Computed values

r2SCAN meta-GGA gives half-Heusler TiPtGe (-0.5% biaxial strain in the (111) plane) a min. optical phonon freq. at Γ (imag. as negative) of 197.5 1/cm.
MACE-MPA-0 (machine-learned potential) gives Zr2SiN3 (space group P-3m1) an average volume per atom of 10.9 Å³ per atom.